## RbMgP (P4/nmm)
PBE results
D_calc: 2.85 g/cm3
energy above the convex hull of competing phases: -125 meV atom⁻¹
cohesive energy (E_coh): 2.55 eV atom⁻¹